Calculated properties

Within r2SCAN, MnAsSe (P21/c) is found to have an electrons per atom (filled shells, Se 4p) of 4.6 and a band centre from the Fermi level (filled shells, Se 4p) of -4.01 eV.

Within r2SCAN, Fe2 Ni8 Sn1 (#12) is found to have a net magnetic moment of 0.95 μB per atom.

Within r2SCAN, Co1 Mn1 Rh2 (#123) is found to have a bulk modulus of 192 GPa.

Within r2SCAN + spin-orbit coupling, F8 Hg2 K1 Rh1 (#10) is found to have a valence spin splitting of 0.00 meV, a valence spin splitting coefficient α of 0.00 eV Å, a conduction spin splitting of 0.00 meV and a conduction spin splitting coefficient α of 0.00 eV Å.

Within r2SCAN, Ca1 Fe4 P12 (#204) is found to have a colour CIELAB (L*) of 72, a colour CIELAB (a*) of -2, a colour CIELAB (b*) of -3 and a colour CIELAB (C*) of 4.

Bi1 C1 La3 (#221) was studied in r2SCAN+rVV10, where its calculated band gap with spin-orbit coupling equals 0.00 eV.

Within r2SCAN+rVV10 shifted to the HSE06 gap, Nb1 O3 Tl1 (#148) is found to have a refractive index at 589 nm (across c) of 2.40 and a refractive index at 589 nm (along c) of 2.28.

Cu1 Ni3 Se4 (#115) was studied in r2SCAN, where its electrons per atom (filled shells, Cu 3d) equals 9.6, its band centre from the Fermi level (filled shells, Cu 3d) equals -2.64 eV, its electrons per atom (filled shells, Ni 3d) equals 8.7, its band centre from the Fermi level (filled shells, Ni 3d) equals -2.08 eV, its electrons per atom (filled shells, Se 4p) equals 4.6 and its band centre from the Fermi level (filled shells, Se 4p) equals -3.93 eV.

Within r2SCAN+U, PuH2CP2O6 (#12) is found to have an energy above hull of 86 meV/atom and a density of 4.93 g/cm³.

Within r2SCAN+rVV10, Eu2 S4 Sn1 (#55) is found to have an elastic constant (C44) of 36.9 GPa, an elastic constant (C55) of 41.1 GPa and an elastic constant (C66) of 35.1 GPa.

Within r2SCAN+U, Mg3 Mn1 O4 (#65) is found to have an electrons per atom (filled shells, Mn 3d) of 5.2, a band centre from the valence band top (filled shells, Mn 3d) of -2.68 eV, an electrons per atom (filled shells, O 2p) of 5.5 and a band centre from the valence band top (filled shells, O 2p) of -3.90 eV.

Ca3Pd4 (R-3) was studied in r2SCAN, where its mean Bader charge (Ca) equals 1.34 e and its mean Bader charge (Pd) equals -1.01 e.